{"compound": "PbGeC2", "space_group": "P3m1, #156", "method": "DFT (r2SCAN)", "elastic constant C44 [GPa]": 76.45}
{"compound": "PtCu4", "space_group": "R-3m, #166", "method": "MEAM (force field)", "elastic constant C44 [GPa]": 43.09, "Poisson's ratio (Hill average)": 0.360, "longitudinal speed of sound in a polycrystal [km/s]": 4.492, "transverse speed of sound in a polycrystal [km/s]": 2.103, "elastic Debye temperature [K]": 301.7}
{"compound": "ordered Sn0.5Ge0.5S0.5Te0.5", "space_group": "R3m, #160", "method": "PET-MAD-S 1.6 (machine-learned potential)", "remark": "doubtful: it relaxed to a cell whose proportions differ from the given one's by over 8%", "elastic constant C44 [GPa]": 24.87, "Poisson's ratio (Hill average)": 0.234, "longitudinal speed of sound in a polycrystal [km/s]": 3.017, "transverse speed of sound in a polycrystal [km/s]": 1.777, "elastic Debye temperature [K]": 194.6}
{"compound": "CrMoCN", "space_group": "P3m1, #156", "method": "PET-OMat-S (machine-learned potential)", "elastic constant C44 [GPa]": 239.7, "Poisson's ratio (Hill average)": 0.234, "longitudinal speed of sound in a polycrystal [km/s]": 8.550, "transverse speed of sound in a polycrystal [km/s]": 5.042, "elastic Debye temperature [K]": 788.7}
{"compound": "SrInCdSb2", "space_group": "P3m1", "method": "MACE-MPA-0 (machine-learned potential)", "elastic constant C44 [GPa]": 18.00, "Poisson's ratio (Hill average)": 0.346}
{"compound": "Cr3MnGaAl", "space_group": "P4mm, #99", "method": "PET-OMat-S (machine-learned potential)", "elastic constant C44 [GPa]": 102.7, "Poisson's ratio (Hill average)": 0.235, "longitudinal speed of sound in a polycrystal [km/s]": 6.413, "transverse speed of sound in a polycrystal [km/s]": 3.772, "elastic Debye temperature [K]": 538.4}
{"compound": "YScN2", "space_group": "P4/mmm, #123", "method": "SevenNet-l3i5 (machine-learned potential)", "elastic constant C44 [GPa]": 121.1, "Poisson's ratio (Hill average)": 0.228, "longitudinal speed of sound in a polycrystal [km/s]": 8.102, "transverse speed of sound in a polycrystal [km/s]": 4.808, "elastic Debye temperature [K]": 668.6}
{"compound": "In2Al4AsP5", "space_group": "P3m1", "method": "PET-OMat-S (machine-learned potential)", "elastic constant C44 [GPa]": 33.65, "highest zone-centre vibration of the computed cell [cm⁻¹]": 444.0, "energy of mixing from InAl2As3 and InAl2P3 in the P3m1 structure [meV/atom]": 5.306, "Poisson's ratio (Hill average)": 0.267, "Vickers hardness (empirical estimate) [GPa]": 5.899, "longitudinal speed of sound in a polycrystal [km/s]": 6.007}
{"compound": "Ti3Ta3Al2C4", "space_group": "P3m1, #156", "method": "PET-OMAD-S (machine-learned potential)", "elastic constant C44 [GPa]": 134.3, "Poisson's ratio (Hill average)": 0.222}
{"compound": "RuCoAl2", "space_group": "P4/mmm, #123", "method": "MACE-MPA-0 (machine-learned potential)", "elastic constant C44 [GPa]": 117.2, "Poisson's ratio (Hill average)": 0.240, "longitudinal speed of sound in a polycrystal [km/s]": 6.954, "transverse speed of sound in a polycrystal [km/s]": 4.067, "elastic Debye temperature [K]": 576.0}
{"compound": "Cd2AsBr", "space_group": "R3m, #160", "method": "PBE+D3(BJ)", "remark": "doubtful", "elastic constant C44 [GPa]": 4.03, "Poisson's ratio (Hill average)": 0.431}
{"compound": "KCuMnS2", "space_group": "I-4m2, #119", "method": "DFT-PBEsol", "elastic constant C44 [GPa]": 12.51, "largest spin moment on one atom [μB]": 4.037, "Poisson's ratio (Hill average)": 0.286, "longitudinal speed of sound in a polycrystal [km/s]": 4.208, "transverse speed of sound in a polycrystal [km/s]": 2.303, "elastic Debye temperature [K]": 282.9}
{"compound": "Ti2CrN3", "space_group": "I4/mmm, #139", "method": "PET-OMat-S (machine-learned potential)", "elastic constant C44 [GPa]": 107.3}
{"compound": "NbCo2Ni", "space_group": "P4/mmm, #123", "method": "SevenNet-l3i5 (machine-learned potential)", "elastic constant C44 [GPa]": 64.47, "Poisson's ratio (Hill average)": 0.381}
{"compound": "Pb5S4Se", "space_group": "I4/mmm", "method": "DFT (LDA)", "elastic constant C44 [GPa]": 17.47, "Poisson's ratio (Hill average)": 0.281, "longitudinal speed of sound in a polycrystal [km/s]": 3.638, "transverse speed of sound in a polycrystal [km/s]": 2.009, "elastic Debye temperature [K]": 226.6}
{"compound": "FePtNi4", "space_group": "P3m1", "method": "SevenNet-0 (machine-learned potential)", "elastic constant C44 [GPa]": 56.26}
{"compound": "Mo3WGe4Si4", "space_group": "I4mm", "method": "PET-OMat-S (machine-learned potential)", "elastic constant C44 [GPa]": 144.9, "highest zone-centre vibration of the computed cell [cm⁻¹]": 356.1, "energy of mixing from WGeSi and MoGeSi in the I4mm structure [meV/atom]": -0.612}
{"compound": "InAlO3", "space_group": "R3c, #161", "method": "DFT-PBE", "elastic constant C44 [GPa]": 84.00, "Poisson's ratio (Hill average)": 0.263, "longitudinal speed of sound in a polycrystal [km/s]": 7.005, "transverse speed of sound in a polycrystal [km/s]": 3.974, "elastic Debye temperature [K]": 599.8}
{"compound": "ScTaInC", "space_group": "P-6m2, #187", "method": "PET-OMAD-S (machine-learned potential)", "elastic constant C44 [GPa]": 65.55, "Poisson's ratio (Hill average)": 0.247}
{"compound": "TiRuNiAl", "space_group": "P4mm, #99", "method": "PET-OMat-S (machine-learned potential)", "elastic constant C44 [GPa]": 78.61, "Poisson's ratio (Hill average)": 0.288, "longitudinal speed of sound in a polycrystal [km/s]": 6.405, "transverse speed of sound in a polycrystal [km/s]": 3.497, "elastic Debye temperature [K]": 487.0}
{"compound": "ordered GaS0.5Se0.5", "space_group": "P-6m2, #187", "method": "PBE+D3(BJ)", "elastic constant C44 [GPa]": 9.85, "Poisson's ratio (Hill average)": 0.244}
{"compound": "Ti2HfCN2", "space_group": "P3m1, #156", "method": "MACE-MPA-0 (machine-learned potential)", "elastic constant C44 [GPa]": 185.3, "Poisson's ratio (Hill average)": 0.238}
{"compound": "ordered HfSe1.5S0.5", "space_group": "P-3m1, #164", "method": "r2SCAN+rVV10", "elastic constant C44 [GPa]": 10.42, "Poisson's ratio (Hill average)": 0.217}
{"compound": "ordered InTe0.5Se0.5", "space_group": "P6_3mc, #186", "method": "PBEsol+D3", "elastic constant C44 [GPa]": 11.20, "Poisson's ratio (Hill average)": 0.293}